{"formula": "SiGe", "sg": "C2/c", "xc": "PBEsol", "ΔE vs. Pmma order [meV/atom]": -3.110}